First-principles data

formula  symmetry  system  method  computed E_gap [eV]  measured
ordered CsRbTe₀.₂₅Se₀.₇₅  I4mm  -  r2SCAN meta-GGA  2.18  -
hafnium nickel carbide Hf₂NiC  Cmcm  (110) slab, t_film = 16.4 Å  HSE06 hybrid DFT  0.00  -
Ti₇Nb₃ intermetallic  C2/m  (010) slab, t_film = 9.2 Å  HSE06 hybrid DFT  0.00  bulk Ti7Nb3 (phase not stated): band gap 0 eV (a metal, no gap)
Ta₇Ir₆ intermetallic  R3̄m  -  HSE03  0.00  -